First-principles data

Cd6SSe4Te (P1), In dopant on a Cd site (next to 1 S, 2 Se and 1 Te), 1 out of 18 by hybrid DFT (HSE06) => theoretical maximum gap around the Fermi energy 1.287 eV, theoretical highest occupied to lowest unoccupied eigenvalue gap 0.000 eV
RaZnPF (P4/nmm) by hybrid DFT (HSE06) => theoretical maximum gap around the Fermi energy 1.110 eV, theoretical highest occupied to lowest unoccupied eigenvalue gap 1.110 eV